Calculated properties

Al0.75Sc0.25N in the NaCl (B1) structure containing 2.08% yttrium on the metal sites, stress-free, one quasi-random Al35Sc12YN48 cell
functional: PBEsol
remark: not checked against measurements
lattice constant a: 4.194 Å

barium-doped HfO2 in the polar Pca2_1 phase, Ba on 3.12% of cation sites with compensating V_O on 1.56% of O sites, (111) film at -3% biaxial strain, one quasi-random Hf31BaO63 cell
functional: r2SCAN+rVV10
mass density: 10.762 g/cm3
effective phonon frequency of the polar modes: 321 1/cm

gas-phase dissociative ionization e⁻ + BMeI2 → BMeI⁺ + I + 2 e⁻
functional: B2GP-PLYP-D3(BJ)//ωB97X-D3(BJ)
remark: not checked against measurements
0 K thermochemical limit for the reaction: 9.94 eV

gas-phase abstraction Ir(MeCp)(cod) + OH → Ir(cyclo[C(CH2)CHCHCHCH])(cod) + H2O, cod: 1,5-cyclooctadiene
functional: transition-state theory with Eckart tunneling on PBE0-D3(BJ)//ωB97X-D3(BJ)
remark: not checked against measurements; overstated, as the saddle lies below the reactants
base-10 logarithm of the limiting high-pressure rate constant k∞ in cm³ molecule⁻¹ s⁻¹ at 100 °C: -10.0
base-10 logarithm of the limiting high-pressure rate constant k∞ in cm³ molecule⁻¹ s⁻¹ at 200 °C: -10.7
base-10 logarithm of the limiting high-pressure rate constant k∞ in cm³ molecule⁻¹ s⁻¹ at 300 °C: -11.2
base-10 logarithm of the limiting high-pressure rate constant k∞ in cm³ molecule⁻¹ s⁻¹ at 400 °C: -11.5